intermediate of the gas-phase ligand exchange RuCp2 + AlH3 → RuHCp + AlH2Cp, in the singlet state, with the new bonds and those yet to be cleaved by ωB97X-D3(BJ) -> Al–C distance (bond formed in the reaction) 2.01 angstrom, aluminum-carbon bond order from Mayer analysis for the bond that the reaction forms 1.06
4H-SiC (P6_3mc, no. 186), nickel incorporated on the silicon sublattice (Ni(Si)), 4H polytype, charge -2, spin 1, on the hexagonal site of Si, about C3v symmetry, nucleus: Si with 4 C at 1.83 to 1.91 Å, 3.06 Å from the atom with the most spin, mean of 6 alike by r²SCAN on HSE06 geometries (remark: the isotropic part lacks core polarization) -> ²⁹Si Fermi contact term -0.23 MHz, anisotropic HF interaction constant b for ²⁹Si (defined by A∥ = a + 2b) 0.33 MHz